Computed values

FeB (iron monoboride) (Cmcm), (001) surface, film 7.4 angstroms in thickness
functional: PBE
density of states within about 0.2 eV of the Fermi level: 0.818 states/eV per atom
spin polarisation near the Fermi level: -54.15 %
largest spin moment on one atom: 1.757 μB